Calculated properties

Q: What does rev-vdW-DF2 give for atomic hydrogen adsorbed on molybdenum (110) with CO preadsorbed at 12.5 per nm² (lateral cell area: 1.12 nm²) (remark: this method missed its lab check on clean surfaces)?
A: The ΔEf (vs. H₂(g)) is -0.16 eV and the adsorption energy difference from the bare surface (positive if weaker) is 0.55 eV.

Task: estimate the DD-PBE0 result for Cl interstitial in amorphous In-Ga-Zn-O (In:Ga:Zn = 3:1:1) (site where it relaxes to chloride at q = -1, with Cl–Ga bonds of 2.35 and 2.68 Å, Fermi level at the CBM, referenced to ½Cl₂) (remark: a learned potential made the glass; not checked against measurements; one site in one model).
Answer: energy required to form the defect in charge state -1 -0.14 eV